First-principles data

formula  system  method  remark  result
H3PO4 + Ga(OH)2(AsH2)(H2O) → P(O)(OH)2(OGa(OH)2(H2O)) + AsH3 in water  in pure water, 1 M undissociated molecules, continuum solvation only  ωB97M-V/SMD//B3LYP-D4  checked against only a few measurements  ΔG at 25 °C -39.3 kJ/mol; electronic energy change of the reaction -46.7 kJ/mol
aqueous-phase reaction between CH3C(O)OOH and SiH2(OH)(SnH3) forming CH3COOH and SiH2(OH)(OSnH3)  in pure water, 1 M undissociated molecules, continuum solvation only  r²SCAN-D4/SMD//B3LYP-D4  checked against only a few measurements  ΔG at 25 °C -444.3 kJ/mol
aqueous reaction H2O + Si(OH)3(OSiF(OSi(OH)3)2) → Si(OH)4 + Si(OH)3(OSiF(OH)(OSi(OH)3))  in pure water, 1 M undissociated molecules, continuum solvation only  ωB97M-V/C-PCM//B3LYP-D4  checked against only a few measurements  ΔG at 25 °C 10.3 kJ/mol
the aqueous reaction H2O2 + Si(OH)(GeH3)3 → H2O + Si(OH)(GeH3)2(OGeH3)  undissociated molecules at 1 mol/L in pure water, no explicit solvent  ωB97M-V/SMD//B3LYP-D4  checked against only a few measurements  ΔG at 25 °C -446.1 kJ/mol; electronic energy change of the reaction -460.7 kJ/mol
the aqueous reaction CH3C(O)OOH + SnH3(SiH3) → CH3COOH + SnH3(OSiH3)  undissociated molecules at 1 mol/L in pure water, no explicit solvent  ωB97M-V/C-PCM//B3LYP-D4  checked against only a few measurements  ΔG at 25 °C -415.5 kJ/mol
the aqueous reaction HF + Si(OH)3(NH2) → NH3 + SiF(OH)3  undissociated molecules at 1 mol/L in pure water, no explicit solvent  DLPNO-CCSD(T)/CBS//B3LYP-D4 plus ωB97M-V/SMD solvation  checked against only a few measurements; the continuum hydrates HF too weakly  ΔG at 25 °C -80.0 kJ/mol
transformation of Si(OH)3(N(SiH3)2) into Si(OH)3(OS(O)2(OH)) by aqueous H2SO4 with release of SiH3(NHSiH3)  in pure water, 1 M undissociated molecules, continuum solvation only  LC-ωPBE-D3(BJ)/SMD//B3LYP-D4  checked against only a few measurements  ΔG at 25 °C -21.3 kJ/mol
aqueous reaction H2O + H14Si9 (SMILES [SiH2]1[SiH]2[SiH2][SiH]3[SiH2][SiH]1[SiH2][SiH]3[SiH2]2) → H16OSi9 (SMILES O[SiH]1[SiH2][SiH]2[SiH2][SiH2][SiH2][SiH]([SiH2]1)[SiH2]2)  in pure water, 1 M undissociated molecules, continuum solvation only  LC-ωPBE-D3(BJ)/SMD//B3LYP-D4  checked against only a few measurements  ΔG at 25 °C -30.2 kJ/mol
aqueous-phase reaction between HF and GeH2(GeH3)2 forming GeHF(GeH3)2 and H2  in pure water, 1 M undissociated molecules, continuum solvation only  LC-ωPBE-D3(BJ)/SMD//B3LYP-D4  checked against only a few measurements; the continuum hydrates HF too weakly  ΔG at 25 °C -21.8 kJ/mol
the aqueous reaction HCl + Ti(OH)3(NH2) → NH3 + TiCl(OH)3  undissociated molecules at 1 mol/L in pure water, no explicit solvent  DLPNO-CCSD(T)/CBS//B3LYP-D4 plus ωB97M-V/SMD solvation  checked against only a few measurements  ΔG at 25 °C -21.1 kJ/mol
aqueous-phase reaction between SiH2(CH3)(SiH2OH) and H2O forming SiH3(CH3) and SiH2(OH)2  in pure water, 1 M undissociated molecules, continuum solvation only  LC-ωPBE-D3(BJ)/SMD//B3LYP-D4  checked against only a few measurements  ΔG at 25 °C -107.6 kJ/mol
aq. reaction forming Mo(O)2Cl(OH) plus Mo(O)2(OH)2 from HCl plus Mo(O)2(OH)(OMo(O)2(OH))  in pure water, 1 M undissociated molecules, continuum solvation only  r²SCAN-D4/SMD//B3LYP-D4  checked against only a few measurements  ΔG at 25 °C -12.8 kJ/mol